CsHf$_{24}$Sb$_{20}$Te$_{8}$ (space group P$\bar{6}$m2) by r2SCAN+rVV10 -> formation enthalpy -0.70 eV/atom
Ho$_{2}$ScHfRe$_{6}$Ir$_{2}$ (space group P3m1) by r²SCAN -> formation enthalpy -0.51 eV/atom
Lu$_{3}$TaO$_{7}$ (space group P2$_{1}$/c) by r²SCAN -> formation enthalpy -3.67 eV/atom
BiMgTaO$_{6}$ (space group P$\bar{4}$2$_{1}$m) by r²SCAN -> formation enthalpy -2.25 eV/atom
Ta$_{3}$Re$_{2}$ (space group I4/mmm) by PBEsol -> formation enthalpy -0.38 eV/atom
KNiCu$_{5}$AlAs$_{2}$ (space group R3m) by r²SCAN -> formation enthalpy -0.26 eV/atom
Mg2PCl (space group I-42d) by r²SCAN -> formation enthalpy -1.13 eV/atom
AlNb$_{4}$N$_{5}$ (space group P6$_{3}$/mmc) by r²SCAN -> formation enthalpy -1.36 eV/atom
CoNiSi$_{2}$ (space group R3) by r²SCAN -> formation enthalpy -0.45 eV/atom
LaWN$_{3}$ (space group R3c) by r²SCAN -> formation enthalpy -1.22 eV/atom
alpha-NaFeO2-type SrHfN2 (space group R-3m) by r2SCAN+rVV10 -> formation enthalpy -1.68 eV/atom
ThB$_{4}$O$_{8}$ (space group C2/c) by HSE06 -> formation enthalpy -2.86 eV/atom